{"formula": "an O vacancy near the interface of HfO2 on In-terminated InP(001)", "case": "1.2 Å into the amorphous HfO2 from interface 1, the upper cation-terminated (001) face of InP against HfO2, at a site bonded to 2 Hf + 1 In", "xc": "HSE06", "remark": "one site in one model; a metastable level; a nearby site is lower; a lower state of another sort isn't counted; a lower structure may be missing; this method missed its lab check", "energy of the +2/+1 transition level relative to the valence-band edge of InP [eV]": 1.16, "trap level (+2/+1) below EC of InP [eV]": 0.16, "(+2/+1) charge transition level above the a-HfO2 VBM [eV]": 2.90, "Ec − E(+2/+1), amorphous HfO2 [eV]": 2.66}
{"formula": "transition state for diffusion of N into the Si/Ti-terminated C54-TiSi2(131) surface", "case": "axes a < b < c, the most weakly bound atom of an adsorbed layer of 9.5 N atoms/nm² (7 per cell), with the others left on the surface, between its most stable site on the surface and that up to 2.15 Å deep", "xc": "rev-vdW-DF2", "remark": "the layer reconstructs the surface, and other reconstructions may be lower", "maximum host-atom displacement induced by all N atoms in the cell [angstrom]": 0.97, "host deformation energy E_def (per cell, all N atoms combined) [eV]": 2.59}
{"formula": "Ta2AlC", "sg": "P63/mmc, no. 194", "case": "diffusion of interstitial Cl, in the slowest direction, along [001]", "xc": "PBEsol + harmonic transition-state theory on rescaled r2SCAN geometries and vibrations", "remark": "not checked against measurements", "log₁₀[D(100 °C)/(m² s⁻¹)]": -87.9, "log₁₀[D(400 °C)/(m² s⁻¹)]": -51.3, "log₁₀[D(800 °C)/(m² s⁻¹)]": -34.4, "Arrhenius activation energy Ea of diffusion at 400 °C [eV]": 6.07, "log10 of the diffusion pre-exponential factor D0 (m²/s) at 400 °C": -5.9}
{"formula": "one adsorbed zinc atom at a step with a triangular microfacet (B type) on the (111) surface of silver", "xc": "transition-state theory on RPBE with r2SCAN+rVV10's prefactor", "remark": "the same calculation in r2SCAN+rVV10 missed its lab check on barriers", "rate constant k(25 °C) per path for hops along the step's lower edge [s⁻¹]": 2.9e+09, "rate constant k(100 °C) per path for hops along the step's lower edge [s⁻¹]": 1.1e+10, "rate constant k(250 °C) per path for hops along the step's lower edge [s⁻¹]": 4.7e+10}
{"formula": "gaseous Pd(acac)2", "case": "name: bis(acetylacetonato)palladium", "xc": "binary-encounter-Bethe (BEB) theory on G0W0 levels//ωB97X-D3(BJ)", "remark": "not checked against measurements", "electron-impact total ionization cross section (TICS) at 10 eV [Å²]": 0.704, "electron-impact total ionization cross section (TICS) at 12 eV [Å²]": 2.35, "electron-impact total ionization cross section (TICS) at 15 eV [Å²]": 5.83, "electron-impact total ionization cross section (TICS) at 20 eV [Å²]": 13.9, "electron-impact total ionization cross section (TICS) at 30 eV [Å²]": 25.7, "electron-impact total ionization cross section (TICS) at 50 eV [Å²]": 36.0}
{"formula": "Ge(111) surface with each topmost Ge atom bonded to one H atom", "case": "etch step (*Ge)GeH(OH)2 + HF(g) + H2O(g) → *GeH + GeHF(OH)2(g) + H2O(g) (HF breaking the last Ge-Ge back bond, with H2O as the proton's relay), 1.25 nm² cell", "xc": "transition-state theory on r2SCAN+rVV10", "remark": "this method missed its lab check on barriers", "log10(k/s⁻¹) for barrier crossing from the adsorbed state at 25 °C": -15.6, "log10(k/s⁻¹) for barrier crossing from the adsorbed state at 250 °C": -3.4, "log10(k/s⁻¹) for barrier crossing from the adsorbed state at 600 °C": 3.2}
{"formula": "vapor-phase oxidative addition (OA) step Ru(CO)3 + HF → RuHF(CO)3", "xc": "PBE0-D3(BJ)//ωB97X-D3(BJ)", "remark": "the same calculation in ωB97M-V missed its lab check on activation energies", "enthalpy barrier at 298 K with respect to the free reactants on the singlet potential energy surface [kJ mol⁻¹]": -11.5}
{"formula": "a-Si3N4 with NH2 and NH surface densities of 4.3 and 4.3 nm⁻²", "case": "gain peak (mostly the symmetric N-H stretch of weakly hydrogen-bonded NH2 bonded to Si) in the infrared difference spectrum (after less before, reacting groups only, field normal to the surface, 20 cm-1 line width) of the step N-H* + SiMe3(NMe2) → N-SiMe3* + HNMe2, 1.2 nm² cell", "xc": "r2SCAN+rVV10", "remark": "such values missed their lab check in r2SCAN+rVV10; one small patch, and a learned potential made the glass; the product may have lower forms", "harmonic normal-mode frequency [cm⁻¹]": 3421}
{"formula": "hydroxyl-covered monoclinic HfO2(-111) with OH densities of 2.3 nm⁻² (terminal) and 2.3 nm⁻² (bridging)", "case": "C atom (in C12H30N4W; bonded to N and 3 C; C-N 1.44 Å, C-C 1.53 to 1.54 Å) of reacted W(NtBu)2(NMe2)2 (turned into C12H31N4OW (with OH from the slab, on Hf and O)), coverage 0.57 per nm²", "xc": "PBEsol ΔSCF on r2SCAN+rVV10 geometries", "remark": "its lab check passed, but had no case like this; other products may be lower", "BE(C 1s) relative to E_vac of the surface prior to adsorption (single-line experimental calibration) [eV]": 291.40}
{"formula": "HfSiO4", "sg": "I41/amd", "case": "Al on Si's site next to a vacancy of O, charge 0, Cs symmetry, local vibrational mode: the highest of 2, in a phonon gap", "xc": "HSE06 at r2SCAN's lattice", "remark": "its lab check passed, but had no case like this", "mode frequency (harmonic) [cm⁻¹]": 831}
{"formula": "NiSi", "sg": "Pnma, no. 62", "case": "C bound to the Si vacancy", "xc": "r2SCAN", "remark": "not checked against measurements", "base-10 logarithm of the number of vacancies per host atom needed to bind half of the carbon atoms at 100 °C": -21.0, "base-10 logarithm of the number of vacancies per host atom needed to bind half of the carbon atoms at 400 °C": -11.9, "base-10 logarithm of the number of vacancies per host atom needed to bind half of the carbon atoms at 800 °C": -7.6}
{"formula": "amorphous indium gallium zinc oxide with an atomic ratio of In:Ga:Zn = 2:3:1", "case": "O atom (bonded to 3 In and 1 Ga at 1.96 to 2.37 Å), defect-free, quenched sample 3", "xc": "LAK on r2SCAN geometries", "remark": "such values missed their lab check; a learned potential made the glass", "¹⁷O QCC (C_Q) [MHz]": 2.42}
{"formula": "Al4Sb3As", "sg": "P-43m, no. 215", "case": "Sn dopant on an Al site, an ordered alloy, in the growth that favours it most, with chemical potentials relative to the elements of -0.01 eV for Sn and -0.48 eV for Al", "xc": "r2SCAN+rVV10 with HSE06 band edges", "remark": "not checked against measurements", "defect formation energy at the valence band maximum (q = +1) [eV]": -0.37, "defect formation energy at the valence band maximum (q = -1) [eV]": 2.65, "midgap formation energy [eV]": 0.34}
{"formula": "bare Si0.5Ge0.5(100), with buckled dimers (p(2×2))", "case": "recoil ejection of Ge from the surface, kick along the outward normal to the Ge atom, which has 3 Ge-Ge and 1 Ge-Si bonds to the surface and lies 1.50 Å below the highest atom, 1.22 nm² cell at 0 K, one trajectory after a recoil of 9.73 eV", "xc": "r2SCAN molecular dynamics", "normal kinetic energy of the Ge atom at 92.29 fs [eV]": 2.75, "normal kinetic energy of the Ge atom at 112.6 fs [eV]": 1.91, "normal kinetic energy of the Ge atom at 136.05 fs [eV]": 1.29, "normal kinetic energy of the Ge atom at 167.85 fs [eV]": 0.87, "normal kinetic energy of the Ge atom at 199.64 fs [eV]": 0.72}
{"formula": "GaN", "case": "complex formed by a Fe dopant on a Ga site and a Mg dopant on a Ga site, charge 0, spin 2, about Cs symmetry, nucleus: Ga with 4 N at 1.94 to 1.97 Å, 3.2 Å from the atom with the most spin, mean of 2 alike", "xc": "HSE06", "nuclear quadrupole coupling constant (NQCC) of gallium-69 [MHz]": 7.58, "ηQ": 0.36, "∫(ρ↑ − ρ↓) dV over the atom's Voronoi cell [electrons]": 0.010, "l = 0 projected spin population in the atom's PAW sphere [electrons]": 0.003, "spin-up minus spin-down p occupation in the atom's PAW sphere [electrons]": 0.006, "d-orbital spin population in the atom's PAW sphere [electrons]": 0.002}
{"formula": "α-Al2O3", "case": "complex formed by a Hf dopant on an Al site and an O-site vacancy, charge 0, spin 1/2, about C1 symmetry, nucleus: Al with 5 O at 1.88 to 2.02 Å, 2.91 Å from the atom with the most spin", "xc": "PBEsol on HSE06 geometries", "quadrupole coupling constant CQ(²⁷Al) [MHz]": -5.75, "∫(ρ↑ − ρ↓) dV over the atom's Voronoi cell [electrons]": 0.105}
{"formula": "free-standing ZrO2 slab (parent phase: monoclinic P21/c, orientation: (001), cation layers: 6)", "case": "2×1 cell, bare, doped with 2 Dy for Zr and 1 O vacancy per 54 Å² cell, dopants in the outermost cation layer", "xc": "r2SCAN+rVV10", "remark": "not checked against measurements", "mean Δ bond vector, doped vs undoped, in cation layer 1 from the dopant-side face [angstrom]": 0.66, "mean Δ bond vector, doped vs undoped, in cation layer 2 from the dopant-side face [angstrom]": 0.30, "mean Δ bond vector, doped vs undoped, in cation layer 3 from the dopant-side face [angstrom]": 0.14, "mean Δ bond vector, doped vs undoped, in cation layer 4 from the dopant-side face [angstrom]": 0.07, "mean Δ bond vector, doped vs undoped, in cation layer 5 from the dopant-side face [angstrom]": 0.05, "mean Δ bond vector, doped vs undoped, in cation layer 6 from the dopant-side face [angstrom]": 0.04}
{"formula": "A-type La2O3", "case": "complex formed by a Si dopant on a La site and an O-site vacancy, charge +1, on the O site with 4 La at 2.37 to 2.45 Å, atom: O with 1 Si at 1.71 Å and 3 La at 2.57 to 2.68 Å, 1.7 Å from the defect", "xc": "r2SCAN ΔSCF", "remark": "such values missed their lab check", "O 1s XPS chemical shift vs. the equivalent site in the defect-free crystal [eV]": 0.73, "ΔEB(O 1s) relative to the perfect-crystal O site average [eV]": 0.86, "initial-state O 1s binding-energy shift with respect to the corresponding site in the pristine crystal [eV]": 0.49, "core-hole screening component of the oxygen 1s XPS chemical shift vs. the same crystallographic site in the defect-free crystal [eV]": 0.24}
{"formula": "polar Pca2₁ HfO2 containing Nd on 6.25% of cation sites together with compensating O-site vacancies on 1.56% of O sites", "case": "(111) film at -2% biaxial strain, one quasi-random Hf30Nd2O63 cell, uniform polarization reversal with oxygen crossing the cation planes, through Pbcm", "xc": "HSE06 on r2SCAN+rVV10 geometries", "remark": "not checked against measurements", "ΔEsw (switching barrier) [meV per formula unit]": 169.8}
{"formula": "ML ZrS2 atop polar ML CuGaP2Se6", "case": "√3×√3 on 1×1 cells, rotated by 30°, the polar layer strained to fit, the polar layer's dipole towards ZrS2, which lies on its side with the Cu", "xc": "HSE06 on r2SCAN+rVV10 geometries", "remark": "not checked against measurements", "VBM relative to the vacuum level above, at K of the folded supercell Brillouin zone [eV]": -6.155, "projected weight of the highest-energy valence band state on layer 1 from the bottom [%]": 100, "projected weight of the highest-energy valence band state on layer 2 from the bottom [%]": 0.00, "CBM relative to the vacuum level above, at M of the folded supercell Brillouin zone [eV]": -5.100, "layer 1 contribution to the CBM (layers counted from the bottom) [%]": 1, "layer 2 contribution to the CBM (layers counted from the bottom) [%]": 99}
{"formula": "TaN", "sg": "P-6m2", "case": "Ar trapped at a vacancy of N", "xc": "r2SCAN", "remark": "not checked against measurements; the small cell strains the interstitial, raising its energy; a lower, broken-up form of the interstitial isn't counted", "log₁₀(N_vac/N_host) for a trapped Ar fraction of 0.5 at T = 100 °C": -104.1, "log₁₀(N_vac/N_host) for a trapped Ar fraction of 0.5 at T = 400 °C": -57.5, "log₁₀(N_vac/N_host) for a trapped Ar fraction of 0.5 at T = 800 °C": -35.9}
{"formula": "an extra He atom in amorphous Ru50Ta50", "case": "mean over cells", "xc": "r2SCAN on a learned potential's geometries", "remark": "a learned potential made the glass", "mean hop length along the easiest endless path [angstrom]": 2.3}
{"formula": "HfCp(NMe2)3 adsorbed on hydroxylated β-Ga2O3(010), with 5.8 terminal OH and 5.8 bridging OH per nm²", "case": "coverage 0.73 per nm², reacted: HfC11H25N3 (with H2 from the surface, on O)", "xc": "rev-vdW-DF2//r2SCAN+rVV10", "remark": "not checked against measurements; other products may be lower", "E_ads for reactive adsorption from the gas phase (negative if exothermic) [eV]": -2.21}
{"formula": "GaAlSb2", "sg": "P-4m2, no. 115", "case": "Ru in an interstitial position, an ordered alloy", "xc": "DD-RSH-CAM", "remark": "a lower state may be missing; spin-orbit coupling matters here, and is left out; less sure for a partly filled d or f shell; a charge may not be stable; this method missed its lab check", "trap level Et − Ev (+/0) [eV]": 0.01, "trap depth Ec − Et (+/0) [eV]": 1.15}
{"formula": "WH3Cl3 + H2 → WH4Cl2 + HCl TS (protolysis, gas phase)", "case": "singlet path", "xc": "ωB97X-D3(BJ)", "bond-forming H···Cl distance [angstrom]": 1.54, "MBO of the forming H–Cl bond": 0.45}
{"formula": "amorphous ZrO2 film on amorphous Al2O3", "case": "Al atom (bonded to 4 O at 1.72 to 2.08 Å; 1.8 Å from the defect's centre; 1.6 Å into the amorphous Al2O3 from the interface) at an O vacancy (charge 0; 2.0 Å into the amorphous Al2O3 from the interface) in a stack", "xc": "r2SCAN ΔSCF on HSE06 geometries", "remark": "atoms' shifts narrowly missed their lab check; one small model of the interface; the frozen core made Al's shifts 12% off in test molecules", "Al 2p CLS vs. mean BE inside defect-free a-Al2O3 [eV]": -1.22}
{"formula": "Ga replacing Si near the interface of Si3N4 on the polar Al0.25Ga0.75N surfaces", "case": "0.8 Å into the amorphous Si3N4 from interface 2, the N face, (000-1), of Al0.25Ga0.75N against Si3N4, at a site bonded to 4 N", "xc": "HSE06", "remark": "one site in one model; this method missed its lab check", "position of the vertical 0 → -1 level above the top of the valence band of Al0.25Ga0.75N [eV]": 1.99, "Franck-Condon relaxation energy in charge state -1 after the vertical transition from 0 [eV]": 0.96, "total mass-weighted displacement, 0/-1 [amu^½ Å]": 2.0}
{"formula": "atomic I adsorbed on Si-terminated CoSi2(111) precovered with 3.4 acac per nm²", "case": "1.49 nm² cell, acac: acetylacetonate", "xc": "rev-vdW-DF2", "remark": "the surface itself rearranges; the layer has a lower arrangement that the search missed", "smallest bond length between I of the adsorbate and Si of the surface [angstrom]": 2.68}
{"formula": "AlN", "case": "complex formed by a Hf dopant on an Al site and a Zn dopant on an Al site, charge +1, spin 1/2, about Cs symmetry", "xc": "r2SCAN on HSE06 geometries", "total spin population on the Al atoms [electrons]": 0.00, "total spin population on the Hf atoms [electrons]": 0.00, "total spin population on the N atoms [electrons]": 0.94, "total spin population on the Zn atoms [electrons]": 0.06}
{"formula": "S-for-Ni substitution at the NiAl(110)‖w-AlN(000-1) (N-terminated) coincidence interface", "case": "one solute atom per 0.93 nm², matched at 8:11 surface cells, rotated by 12.4°, AlN strained by 3.7% and -2.7%", "xc": "PBEsol", "remark": "not checked against measurements; an idealized interface, with no sites tried inside the AlN; the solute relaxes over 1 Å off that site", "min E_seg vs. substitutional solute in bulk NiAl (E_seg < 0: segregation favored) [eV]": -3.04}
{"formula": "gaseous Sn(OMe)2", "case": "name: dimethoxotin", "xc": "G0W0@ωB97X-D3(BJ)//ωB97X-D3(BJ)", "remark": "not checked against measurements", "ionisation energy of occupied level 8, counted from the highest, degenerate levels grouped [eV]": 14.9, "ionisation energy of occupied level 9, counted from the highest, degenerate levels grouped [eV]": 15.4, "ionisation energy of occupied level 10, counted from the highest, degenerate levels grouped [eV]": 16.6, "ionisation energy of occupied level 11, counted from the highest, degenerate levels grouped [eV]": 21.7, "ionisation energy of occupied level 12, counted from the highest, degenerate levels grouped [eV]": 29.8}
{"formula": "c-BN", "case": "complex formed by a C dopant on a B site and H in an interstitial position, charge -1, spin 1/2, about Cs symmetry, nucleus: B with 4 N at 1.49 to 1.59 Å, 2.38 Å from the atom with the most spin", "xc": "HSE06", "remark": "this charge is never the stable one", "¹¹B quadrupolar coupling constant CQ [MHz]": -0.95, "ηQ": 0.17, "∫(ρ↑ − ρ↓) dV over the atom's Voronoi cell [electrons]": 0.004, "l = 0 projected spin population in the atom's PAW sphere [electrons]": 0.001, "spin-up minus spin-down p occupation in the atom's PAW sphere [electrons]": -0.005}